Calculated properties

r²SCAN predicts that an In atom (bonded to 6 O; 3.73 Å from the defect) at interstitial H (charge +1; as a hydroxyl; nearest metals In at 2.6 Å, In at 2.6 Å, In at 2.8 Å, Ga at 3.3 Å and In at 3.3 Å) in InGaZnO4 (amorphous) (remark: not checked against measurements; a learned potential made the glass; without the cell's charged background, about 0.2 eV higher per unit of positive charge; with the core hole its sign may differ) has an initial-state contribution to the In 1s binding energy shift from the average over In atoms in the defect-free film of -0.02 eV and an In 1s BE shift (initial state only, same atom, defective minus pristine) of 0.01 eV.